Formula & Symmetry & Case & Method & Remark & Result \\
\hline
HfNbCN & P4/mmm & neutral Nb vacancy, 32-atom cell, from the pure elements & PET-MAD-S 1.6 (machine-learned potential) & - & formation energy E$_{f}$ 3.40 eV \\
PdSeS & P2$_{1}$/c, monoclinic & - & DFT (PBEsol) & - & mean atomic volume 19.7 Å³/atom \\
YP & Fm-3m & (001) surface, 8.4 Å film & DFT (PBEsol) & - & vacuum work function 3.84 eV \\
MoZrS$_{4}$ & P-6m2, hexagonal & Se incorporated on the S sublattice (Se$_{\mathrm{S}}$) (next to 3 Mo), 1-in-16 replacement & PBE+D3(BJ) & - & lattice parameter along the a axis 3.345 Å; unit-cell parameter c 12.07 Å; mean distance between the dopant and its 3 nearest neighbours 2.566 Å; atomic volume change ΔΩ/Ω$_{0}$ 0.847 % \\
indium monosulfide (InS) & P-6m2, hexagonal & nanosheet, N = 4 layers & PBE+D3(BJ) & - & electron affinity (EA) 4.81 eV \\
(001) TiMo$_{2}$ surface & Fmmm, orthorhombic & 13.1 Å thick & DFT (r2SCAN) & - & vacuum work function 4.79 eV \\
LaLuO3 & P21/m & (010) surface, 7.5 Å film & DFT (r2SCAN) & doubtful: the cells may differ in a second way, such as a distortion that only some of them made, so their differences needn't come from the stated change & surface energy γ 1.18 J m⁻² \\
CoPdNi & P3m1 & - & DFT (PBEsol) & - & density of states within about 0.4 eV of the Fermi energy 1.203 states/eV per atom; spin polarization near the Fermi level -65.31 %; maximum atom-resolved spin moment 1.805 μB \\
(100) HfSnO$_{4}$ surface & C2/m, monoclinic & 10.5 Å thick & SevenNet-0 (machine-learned potential) & - & surface energy γ 1.17 J m⁻² \\
HfZr2Ti2N5 & I4/mmm & - & TPSS & - & density of states within about 0.4 eV of the Fermi energy 0.401 states/eV per atom \\
SnCd2F6 & I4/mmm & - & DFT (PBE) & - & mean atomic volume 14.6 Å³/atom \\
CsRbY2Cd2N4 & P222 & - & LAK & doubtful: it includes the strain energy of another functional's geometry & energy relative to the composition-weighted average of RbYCdN$_{2}$ and CsYCdN$_{2}$ in their P222 forms 6.154 meV per atom \\
Fe$_{4}$O$_{3}$F$_{5}$ & Amm2, orthorhombic & neutral O vacancy (V$_{\mathrm{O}}$) (site 3 of 3), 24-site supercell & DFT (PBE) & - & density of states within about 0.4 eV of the Fermi energy 0.495 states/eV per atom; spin polarization near the Fermi level -17.03 %; total magnetic moment per cell 0.367 μB; maximum atom-resolved spin moment 3.636 μB \\
(111) ThTl$_{3}$ surface & Pm-3m, cubic & 8.2 Å thick & DFT (PBEsol) & - & surface energy γ 0.86 J m⁻² \\
(001) pyrite-type stannic oxide surface & - & 5.1 Å thick & DFT (PBEsol) & - & average nearest-neighbor distance 2.006 Å; slab thickness between the outermost nuclei 4.184 Å; smallest interatomic separation 1.968 Å \\
TaMoC2 & P-6m2 & - & DFT (PBEsol) & - & θ$_{D}$^el 607.3 K \\